Simulation summary

[DFT-r2SCAN] InSb (space group P4/mmm): density of states within about 0.2 eV of the Fermi level = 0.492 states/eV per atom, mean Fermi velocity = 9.894 10⁵ m/s
[DFT (LDA)] Mg6AgSb (space group Amm2, orthorhombic): density of states within about 0.2 eV of the Fermi level = 0.358 states/eV per atom
[r2SCAN+rVV10] BaTaO3 (space group Pm-3m, cubic): density of states within about 0.2 eV of the Fermi level = 0.233 states/eV per atom
[BLYP] ordered Sn0.375Ge0.625 (space group Cm, monoclinic): density of states within about 0.2 eV of the Fermi level = 0.097 states/eV per atom
[WC] Li2NCl (space group P-6m2, hexagonal): density of states within about 0.2 eV of the Fermi level = 0.152 states/eV per atom
[DFT-PBEsol] A15 Nb3Pb: density of states within about 0.2 eV of the Fermi level = 1.367 states/eV per atom
[LAK] IrCo2Si6 (space group P-3m1, trigonal): density of states within about 0.2 eV of the Fermi level = 0.285 states/eV per atom
[DFT-PBE] Au5Sn (space group R32, rhombohedral): density of states within about 0.2 eV of the Fermi level = 0.287 states/eV per atom